DFT results

Crystal  Symmetry  Case  measured  Method  Result
Zr2V  P6/mmm  -  -  PBEsol  lowest ω_opt(Γ) (< 0 if imaginary) 20.42 cm-1
TiHfN2O  I4mm  -  -  SCAN+rVV10  average volume per atom 15.5 Å3/atom
Ti3B2  P4/mbm  on the lattice of V3B2  -  r²SCAN  nearest-neighbor distance averaged over all atoms 2.049 Å; average distance from the Ti site to its first coordination shell 2.381 Å
TiO3  P6_3/mmc  -  -  MN15-L  near-Fermi-level density of states (DOS, window half-width ≈ 0.2 eV) 0.123 states/eV per atom
Cu2HfSc2  P-3m1  at the lattice parameters of Sc2HfIr2  -  HSEsol  near-Fermi-level density of states (DOS, window half-width ≈ 0.2 eV) 0.450 states/eV per atom
YCuGe  P6_3mc  at the lattice parameters of CuYSn  -  PBEsol  near-Fermi-level density of states (DOS, window half-width ≈ 0.2 eV) 0.163 states/eV per atom
Ge3Sb4  Fd-3m  -  -  mTASK  near-Fermi-level density of states (DOS, window half-width ≈ 0.4 eV) 0.612 states/eV per atom
FeOCl-type HfNCl  -  -  HfNCl (β, R-3m): band gap 3.5 eV (indirect, approximate)  HSE06+D3(BJ)  computed band gap 3.26 eV
AgNi2V  P4/mmm  -  -  PBEsol  lowest ω_opt(Γ) (< 0 if imaginary) 110.9 cm-1
BaH2CdO2Cl2  P3m1  -  -  rev-vdW-DF2  heat of formation -1.66 eV atom⁻¹
ZnLi2Br4  P-42m  -  -  PBEsol  C13 13.77 GPa; C33 21.06 GPa; C44 9.78 GPa; isotropic Poisson ratio (VRH) 0.319; longitudinal wave velocity of the polycrystalline aggregate 2.511 km s⁻¹; vt (polycrystal) 1.294 km s⁻¹
Y3InSc2N6  P-3m1  -  -  GAM  reciprocal of the direction-averaged inverse hole effective mass 0.629 mₑ
SnCuAsTe  R3m  -  -  HSE06  average volume per atom 27.3 Å3/atom
V2HfBaO8  P-3m1  -  -  PET-MAD-S 1.6 (machine-learned potential)  Voigt–Reuss–Hill shear modulus 29.98 GPa; Young's modulus E in the Hill approximation 78.56 GPa; C11 128.1 GPa; C12 63.80 GPa; C13 37.99 GPa; C33 97.86 GPa
Cd3Ni2  P-3m1  at the lattice parameters of Pd2Cd3  -  PET-OMat-S (machine-learned potential)  lowest ω_opt(Γ) (< 0 if imaginary) 61.26 cm-1
CdMnIn2F6  Fm-3m  at the lattice parameters of In2MnZnF6  -  HSE06  computed band gap 2.85 eV